DFT results

compound; case; functional; remark; IR band intensity per simulation cell (electric field along the surface normal) [km/mol]
clean Si(001)-2×1; "band of the scissor of GeH2 bonded to Ge (mixed with the scissor of GeH2 bonded to Ge and Si; one mode per cell) at the reacting site after the step Ge2H6(g) → Ge2H5* + H* (at neighbouring atoms of two dimers in one row (bare Si and bare Si)), 2.4 nm² cell"; r2SCAN+rVV10; "not checked against measurements; this method's intensities are noisy on Si and Ge, and weak ones by twofold or more; the product may have lower forms"; 4.6
α-cristobalite SiO2(101) with 4.9 single silanols per nm²; band of the Si-H stretch of SiH2 bonded to two O (2 modes per cell) at the reacting site after the step O-SiH2I* + H2O → O-SiH2(OH)* + HI (earlier: SiH2I2 binds at O-H and loses I as HI), 1.6 nm² cell; r2SCAN+rVV10; "not checked against measurements; the product may have lower forms"; 55